Simulation summary

| formula | system | method | remark | 0 K thermochemical threshold energy [eV] |
|---|---|---|---|---|
| dissociative ionization of gaseous ScCl3(PH3) by electron impact to give ScCl3 + PH3⁺ + 2 e⁻ | - | CCSD(T)//ωB97X-D3(BJ) | not checked against measurements | 10.77 |
| gas-phase dissociative electron attachment e⁻ + IrCp(chd) → Ir(chd) + Cp⁻ | chd: 1,3-cyclohexadiene | PBE0-D3(BJ)//ωB97X-D3(BJ) | not checked against measurements | 3.72 |
| gas-phase dissociative ionization e⁻ + WCl5(NHMe2) → WCl4(NHMe2)⁺ + Cl + 2 e⁻ | - | ωB97M-V//ωB97X-D3(BJ) | not checked against measurements | 10.17 |
| gas-phase dissociative ionization e⁻ + AlMe(vinyl) → AlMe + C2H3⁺ + 2 e⁻ | - | B2GP-PLYP-D3(BJ)//ωB97X-D3(BJ) | not checked against measurements | 10.86 |
| process e⁻ + ScI2(OH) → ScI2⁻ + OH (DEA, gas phase) | - | CCSD(T)//ωB97X-D3(BJ) | not checked against measurements | 3.96 |
| process e⁻ + WF3(OH) → WF3⁻ + OH (DEA, gas phase) | - | B2GP-PLYP-D3(BJ)//ωB97X-D3(BJ) | not checked against measurements | 3.40 |
| the gas-phase dissociative ionization e⁻ + Co(NH2)(chd) → Co(chd) + NH2⁺ + 2 e⁻ | chd: 1,3-cyclohexadiene | B2GP-PLYP-D3(BJ)//ωB97X-D3(BJ) | not checked against measurements; a ground state's spin is unsure; spin-contaminated | 14.60 |
| gas-phase negative ion formation via e⁻ + GaFI2 → GaFI⁻ + I | - | r2SCAN-D4//ωB97X-D3(BJ) | not checked against measurements | -0.14 |
| gas-phase ion-pair formation e⁻ + SnMe3Br → SnMe3⁺ + Br⁻ + e⁻ | - | B2GP-PLYP-D3(BJ)//ωB97X-D3(BJ) | not checked against measurements | 6.77 |
| gas-phase ion-pair formation e⁻ + MoMe(CO) → Mo(CO)⁺ + CH3⁻ + e⁻ | - | B2GP-PLYP-D3(BJ)//ωB97X-D3(BJ) | not checked against measurements | 8.92 |
| gas-phase ion-pair formation e⁻ + ZnMe(OSiH3) → Zn(OSiH3)⁻ + CH3⁺ + e⁻ | - | ωB97M-V//ωB97X-D3(BJ) | not checked against measurements | 10.93 |
| gas-phase dissociative electron attachment e⁻ + BEt → B⁻ + C2H5 | - | CCSD(T)//ωB97X-D3(BJ) | not checked against measurements | 3.44 |
| gas-phase dissociative ionization e⁻ + GaMe2(OCH2CF3) → GaMe(OCH2CF3) + CH3⁺ + 2 e⁻ | - | ωB97M-V//ωB97X-D3(BJ) | not checked against measurements | 12.98 |
| dissociative electron attachment to gas-phase SnOBr2 yielding O⁻ and SnBr2 | - | B2GP-PLYP-D3(BJ)//ωB97X-D3(BJ) | not checked against measurements | 1.00 |
| gas-phase dissociative electron attachment e⁻ + SnCl2(OMe) → SnCl(OMe)⁻ + Cl | - | PBE0-D3(BJ)//ωB97X-D3(BJ) | not checked against measurements | 0.76 |
| electron-induced dipolar dissociation of gaseous GeH(NH2)2 into GeH(NH2)⁺ and NH2⁻ | - | PBE0-D3(BJ)//ωB97X-D3(BJ) | not checked against measurements | 9.98 |
| gas-phase dissociative electron attachment e⁻ + SiMe(NHMe) → Si(NHMe)⁻ + CH3 | - | CCSD(T)//ωB97X-D3(BJ) | not checked against measurements; a ground state's spin is unsure | 3.04 |
| dissociative electron capture by gaseous CF3CF=CH2 to yield CH2CFCF2 and F⁻ | parent molecule: 2,3,3,3-tetrafluoropropene | CCSD(T)//ωB97X-D3(BJ) | not checked against measurements | 1.72 |
| the gas-phase dissociative ionization e⁻ + HfCl3(NEt2) → HfCl2(NEt2) + Cl⁺ + 2 e⁻ | - | r2SCAN-D4//ωB97X-D3(BJ) | not checked against measurements | 18.35 |
| the gas-phase dissociative electron attachment e⁻ + InCl2(dmae) → InCl(dmae) + Cl⁻ | dmae: 2-dimethylaminoethoxo | ωB97M-V//ωB97X-D3(BJ) | not checked against measurements | 0.50 |
| the gas-phase ion-pair formation e⁻ + PMe2(NEt2) → PMe2⁻ + NEt2⁺ (rearranged) + e⁻ | - | B2GP-PLYP-D3(BJ)//ωB97X-D3(BJ) | not checked against measurements | 7.45 |
| gas-phase negative ion formation via e⁻ + SbCl2I → SbClI⁻ + Cl | - | r2SCAN-D4//ωB97X-D3(BJ) | not checked against measurements; a ground state's spin is unsure | 1.27 |
| the gas-phase dissociative ionization e⁻ + RuI3 → RuI2⁺ + I + 2 e⁻ | - | B2GP-PLYP-D3(BJ)//ωB97X-D3(BJ) | not checked against measurements; includes a large, rough spin-orbit shift; a ground state's spin is unsure | 10.43 |
| dissociative electron attachment to gas-phase LaCl2I yielding I⁻ and LaCl2 | - | B2GP-PLYP-D3(BJ)//ωB97X-D3(BJ) | not checked against measurements | 1.00 |